Within LAK on r2SCAN geometries, a Zn atom (bonded to 4 O at 1.87 to 2.04 Å) in InGaZnO4 (amorphous) (quenched sample no. 7, free of defects) (remark: such values missed their lab check; a learned potential made the glass) is found to have a quadrupole coupling C_Q of ⁶⁷Zn of -24.3 MHz.